DFT results

Within TM, a (100)-oriented film of PdPb$_2$ (~14 Å thick) (remark: doubtful) is found to have an average DOS within approximately ±0.2 eV of the Fermi level of 0.542 states/eV per atom.
A (10$\bar{1}$0)-oriented film of Hf$_2$Ni$_4$ZnIn (roughly 7 Å in thickness, outermost Ni sites occupied by Pt) was studied in vdW-DF-cx, where its average DOS within approximately ±0.2 eV of the Fermi level equals 0.743 states/eV per atom.
The (101) surface of ordered TiIn$_{0.8}$Al$_{0.2}$ [P4/mmm] (t$_{film}$ = 8.7 Å) was studied in DFT-HSE06, where its average DOS within approximately ±0.2 eV of the Fermi level equals 0.488 states/eV per atom.
Within DFT-HSE06, the (110) surface of ZrTa$_2$Nb$_3$ [P4/mmm] (t$_{film}$ = 7.0 Å) is found to have an average DOS within approximately ±0.2 eV of the Fermi level of 0.929 states/eV per atom.